amorphous oxide of In and Zn in the atomic ratio 5:1, O atom (bonded to 3 In; 3.40 Å from the defect) at an O vacancy holding one H (charge +1; as H on metal; the missing O was bonded to 3 In and 1 Zn; nearest metals In at 2.0 Å, Zn at 2.5 Å, In at 2.6 Å, In at 2.8 Å and In at 3.0 Å)
functional: LAK on r²SCAN geometries
remark: such values missed their lab check; a learned potential made the glass
¹⁷O quadrupole coupling constant (C_Q): 5.60 MHz

monoclinic HfO2 in P21/c, Nb on Hf's site, charge +1, no free-carrier scattering, 1e20 defects/cm³, 300 K, relaxation-time approximation
functional: PBEsol (partly with r²SCAN force constants) + T-matrix and Boltzmann transport
remark: the same calculation in r2SCAN missed its lab check on dopants that give free carriers; the defect's scattering is probably a little low; the host's anharmonic force constants fit less well than usual
50% accumulation frequency of the lattice thermal conductivity: 2.2 THz
MFP below which phonons contribute 50% of the lattice thermal conductivity: 43 nm

Nb in Im-3m, jump of one solute Fe atom into a neighboring Nb vacancy, 2.86 Å jump with fractional vector 0.5, 0.5, 0.5
functional: DFT-r2SCAN
remark: not checked against measurements
migration barrier: 0.95 eV

cyclic fragment cyclo[CH₂CH₂CH₂CHCHCH] adsorbed on Si-terminated WSi₂(112) in its tetragonal form
functional: rev-vdW-DF2
shortest C–Si bond length between adsorbate and surface: 1.96 Å
longest C–C bond in the adsorbed species: 1.53 Å

Ca-Ti co-doped wurtzite GaN with 12.5% Ca and 12.5% Ti on the cation sites, relaxed lattice parameters and positions (zero stress), one Ga₃₆Ca₆Ti₆N₄₈ SQS, no configurational averaging
functional: DFT (LDA)
remark: not checked against measurements
ε⊥(0) relative to c at fixed strain: 11.56
static relative permittivity εr along c at constant strain: 13.32

Ru_5 on the α-cristobalite SiO₂(101) surface, surface F concentration 4.9 nm⁻², best structure from the search, no reaction with the substrate
functional: rev-vdW-DF2
remark: the same calculation in r2SCAN+rVV10 missed its lab check; rests on an intact structure that is metastable against reacting with the surface
energy per metal atom referenced to the bulk phase of the metal: 3.25 eV
Eb = (E_slab + n E_atom − E_cluster/slab)/n: 3.91 eV
energy cost of dividing into two surface-bound clusters with 3 and 2 atoms: 6.22 eV

gaseous WF6(NMe3), name: hexafluoro(trimethylamine)tungsten
functional: B2GP-PLYP-D3(BJ)//ωB97X-D3(BJ)
remark: not checked against measurements
VIE: 11.27 eV
IE_ad (cation made up of loosely associated fragments): 7.97 eV
vertical electron affinity (VEA): 1.54 eV
AEA (anion consists of loosely bound fragments): 2.68 eV
E(neutral) − E(anion) at the optimised anion geometry (weakly bound fragments): 3.60 eV

bare TiN(100), Si atom (bonded to H and 3 C) of intact adsorbed SiHMe3, coverage 0.86 per nm²
functional: r²SCAN on r²SCAN+rVV10 geometries
Q_Bader of Si (ground state): 2.75 e

second transition state in the aqueous cleavage of the Si-O bond of Si(OSiH3)2(CH3)-OSiH3 (a cluster model of a low-k organosilicate) by HO2⁻ (keeping its O-O bond), 3 further explicit waters, etchant at 1 mol/L, associative path; at this point: Si-O breaks
functional: ωB97M-V/SMD//B3LYP-D4
Si-O Wiberg bond order (bond to the leaving group): 0.18
IAO net charge q(Si) of the central atom: 1.76 e
IAO partial charge of the leaving oxygen atom: -1.01 e

gas-phase reaction SiH(SH)⁻ → SiH⁻ + SH
functional: ωB97M-V//ωB97X-D3(BJ)
remark: not checked against measurements
dissociation energy at 0 K: 3.44 eV

low-density a-InGaZnO₄ model with ρ = 5.53 g·cm⁻³, Zn atom (bonded to 4 O at 1.93 to 2.10 Å), defect-free, melt-quenched sample 3
functional: LAK on r²SCAN geometries
remark: such values missed their lab check; a learned potential made the glass
⁶⁷Zn quadrupole coupling constant (C_Q): 21.5 MHz

CoSi₂ in Fm3̄m, No. 225, fluorite structure, uniaxial tension along [210], all other stress components relaxed
functional: DFT-r2SCAN
remark: not checked against measurements; approximate; only a few wavevectors were tested
σ_true at first loss of stability (by phonon softening): 16.3 GPa
tensile ε_eng at instability onset: 11.0 %

InAl7N8 in Cm, interstitial P, an ordered alloy, with chemical potentials relative to the elements of -1.29 eV for P
functional: r²SCAN with HSE06 band edges
remark: a lower state may be missing; the guest may have taken a host atom's site; an unsure finite-size correction; not checked against measurements
formation energy at the VBM for charge state +5: -1.36 eV

elementary step CH₂CHC(O)CHCHCHC* + * → CH₂CHC(O)CHCCHC* + H* on Ni(111)
functional: harmonic transition-state theory on optB88-vdW//rev-vdW-DF2
remark: the same calculation in rev-vdW-DF2 missed its lab check on barriers; close to its periodic image, so may depend on the cell's size
log10 k_fwd (s⁻¹) at 200 °C: 5.3
log10 k_fwd (s⁻¹) at 300 °C: 6.7
log10 k_fwd (s⁻¹) at 400 °C: 7.7

the gas-phase reaction V(NtBu)F3 → V(NtBu)F2 + F
functional: PBE0-D3(BJ)
bond-breaking enthalpy at 298 K: 478.3 kJ/mol
ΔS_rxn at 298 K and 1 bar: 161 J/(mol K)

bare r-TiO₂(110) (r = rutile), reaction Ti* + Hacnac(g) → Ti(acnac)* + H* (on O) (acnac = 4-iminopent-2-en-2-olate) at a top Ti atom (originally bonded to 5 O), surface unit cell of 1.15 nm²
functional: RPBE//r²SCAN+rVV10
remark: not checked against measurements; a state may be metastable; sensitive to the slab's thickness
reaction energy of ligand uptake: 0.08 eV

W at the (101̄3)[12̄10] symmetric tilt grain boundary in hcp Ru, substitutional solute on the Ru site, 2.25 atoms nm⁻²
functional: PBEsol + Landauer transport
remark: the same calculation in r2SCAN missed its lab check on pure metals' clean boundaries; may not be converged
excess specific resistance relative to the clean boundary: 0.058 fΩ m²
area-specific resistance: 0.378 fΩ m²
mean electron reflection probability: 39.8 %
Landauer G/A: 1.052 ×10¹⁵ S/m²

unsupported w-ZnO(101̄0) film (P6_3mc, 6 cation layers), 2×1 cell, with 1 × (O replaced by 2 F) on each face per 34 Å² cell
functional: r²SCAN+rVV10
remark: not checked against measurements; the k-mesh can miss a band edge
E_vac − E_CBM(bulk) averaged over both faces: 5.88 eV

H₂O on the (110) surface of molybdenum precovered with 6.2 bromine atoms per nm², 1.12 nm² surface supercell
functional: RPBE//rev-vdW-DF2
remark: the same calculation in rev-vdW-DF2 missed its lab check on clean surfaces
adsorption energy E_ads (negative = bound): -0.18 eV
adsorption energy relative to that on the clean surface (positive = destabilized): 0.11 eV

the second transition state in the aqueous cleavage of the Ga-P bond of Ga(OH)2(H2O)-PH2 (a cluster model of GaP) by HF, 2 further explicit waters, etchant at 1 mol/L, a path on which the metal first binds the new group; at this point: H transfer
functional: B3LYP-D4/C-PCM
Ga-P bond distance (bond to the leaving group): 2.358 Å
imag. freq. (abs. value): 1153 cm^-1

a-SiCN:H (39 at.% H, Si₃₆N₂₂C₂₈H₅₄), one Kr atom, lowest-energy interstitial site of one cell, centre 2.82 Å from the nearest pristine host atom, shortest contact with the host Kr···H 2.85 Å
functional: r²SCAN on r²SCAN+rVV10 geometries
remark: not checked against measurements; the glass is a bond-switching model
gas insertion energy E_ins (w.r.t. the free gas, negative for binding): -0.07 eV

gaseous Rh(OMe), name: methoxorhodium
functional: PBE0-D3(BJ)//ωB97X-D3(BJ)
remark: not checked against measurements; a ground state's spin is unsure; not a one-electron transition, so may not be a spectrum's first strong band
vertical photodetachment energy of the anion: 1.10 eV

an isolated pair of neutral Ne and Sb atoms, lowest electronic state found, head-on collision, by centre-of-mass energy
functional: scalar-relativistic r²SCAN
remark: not checked against measurements
distance of closest approach at 1 eV: 2.303 Å
distance of closest approach at 3 eV: 1.917 Å
distance of closest approach at 10 eV: 1.509 Å
distance of closest approach at 30 eV: 1.239 Å
distance of closest approach at 100 eV: 0.977 Å
distance of closest approach at 300 eV: 0.732 Å

SiMe3(OEt) adsorbed on bare θ-TaN(0001), ending in Ta, coverage 1.12 per nm², reacted: split into SiC4H11O (on Ta), CH2 (on Ta) and H (on Ta), 1 Si-C and 1 C-H bonds opened
functional: rev-vdW-DF2
remark: the same calculation in r2SCAN+rVV10 missed its lab check; the surface is metastable, as it has a lower form; other products may be lower
energy of reactive adsorption from the gas phase, negative for exothermic adsorption: -4.25 eV

Mg3Au in P63cm, r2SCAN structure
functional: LAK + Boltzmann transport with a constant mean free path
remark: the same calculation in r2SCAN missed its lab check; may not be converged
apparent Hall density at T = 295 K based on the magnitude of the average RH: 12.5 ×10²² cm⁻³
Hall mobility per nanometre of carrier mean free path (T = 295 K): 0.306 cm² V⁻¹ s⁻¹

Pd in Fm-3m, solute Cd on the (111) surface, unreconstructed, with the B step (close-packed, with a triangular microfacet), on the vicinal (332) surface with terraces 12.7 Å wide, one Cd per 8.2 Å of step, relative to Cd in place of a top-layer Pd atom in the terrace's middle
functional: r²SCAN+rVV10 on rescaled PBEsol geometries
remark: not checked against measurements; run without spin, though the metal is nearly magnetic
substitutional site energy at a step-edge Pd position: -0.16 eV
E_site (solute replacing top-layer Pd at the step foot): 0.19 eV
site energy as a step-attached adatom (extra Pd atom referenced to the bulk): 0.16 eV
site energy of the solute adsorbed on the terrace, with a bulk reservoir for the extra palladium atom: 0.87 eV

aqueous cleavage of the Ge-O bond of Ge(GeH3)3-OH (a cluster model of germanium) by HF2⁻, microsolvated by 3 extra waters, 1 mol/L etchant, associative route
functional: ωB97M-V/C-PCM//B3LYP-D4
remark: this method missed its lab check
Gibbs free energy of association of the separated reactants into the reactant complex at 25 °C: 22.8 kJ/mol
first transition-state Gibbs energy referenced to infinitely separated reactants (germanium–fluorine bond formation and 2 hydrogen transfers, 25 °C): 61.0 kJ/mol
free energy of intermediate 1 (adduct) at 25 °C with respect to the separated reactants: 25.3 kJ/mol
Gibbs energy ΔG of transition state 2 (transfer of hydrogen) relative to the infinitely separated reactants at 25 °C: 45.6 kJ/mol
second-intermediate free energy referenced to the free reactants (adduct, 25 °C): 37.7 kJ/mol
Gibbs energy ΔG at 25 °C of the third TS referenced to the separated reactants (Ge–O bond rupture accompanied by 2 hydrogen transfers): 58.9 kJ/mol

scandium-doped wurtzite GaN (8.33% of cation sites), (0001)-oriented film at +1% biaxial strain, single Ga₄₄Sc₄N₄₈ special quasirandom structure, monodomain
functional: r²SCAN+rVV10
remark: not checked against measurements
e33: 1.16 C m⁻²
e31: -0.39 C m⁻²
e15: -0.24 C m⁻²
piezoelectric modulus e31,f of a laterally clamped film: -0.75 C m⁻²

F at the coincidence interface of Rh(111) with N-terminated wurtzite AlN(000-1), one solute atom per 0.75 nm², matched at 4:3 surface cells, rotated by 30°, AlN strained by -0.1% and -0.1%
functional: DFT-r2SCAN
remark: not checked against measurements; an idealized interface, with no sites tried inside the AlN; a lower, rearranged form isn't counted; a lower, rearranged form on a fracture surface isn't counted; includes a transfer of charge that parted faces wouldn't have
surface segregation energy, substitutional solute in bulk Rh to the AlN fracture surface, negative if bound: -3.38 eV

elementary step Ti(N(CH₃)₂)2Cl₂* + AlI₃* → Ti(N(CH₃)₂)2Cl* + AlClI₃* over the Al-terminated (110) surface of Al₃Ti
functional: RPBE//rev-vdW-DF2
remark: this method puts whole depositions too far uphill; a bond is so stretched that an adsorbate may be little more than its pieces
energy change of the surface reaction, each species adsorbed on its own: 0.63 eV

Ir in Fm3̄m, No. 225, free-standing (100) slab, 0.77 nm thick,, slab of 4 atomic layers, ordered F adlayer (6.7 atoms/nm²) on the top surface
functional: RPBE on rescaled r²SCAN geometries
remark: this method missed its lab check on elements' work functions
(Φ_top + Φ_bottom)/2: 5.74 eV

amorphous Si₃N₄, surface groups: 4.3 NH₂/nm² + 4.3 NH/nm², Mo(CO)6 adsorbed on a full inhibitor layer of HCOOH (bound by HCOOH + NH2* → CHO2* + NH3; 4.3 per nm²), 1.16 nm² surface unit cell
functional: rev-vdW-DF2//r²SCAN+rVV10
remark: not checked against measurements; one patch of a glass that a learned potential made; the slab has a lower form
molecular adsorption energy (negative if bound): -0.46 eV